Calculated properties

Crystal  Space group  Method  Remark  Mixing energy relative to GaAl2P2As and InAl2P2As in the Imm2 structure [meV/atom]
Al4As2GaInP4  C2  SCAN  doubtful: it includes the strain energy of another functional's geometry  1.357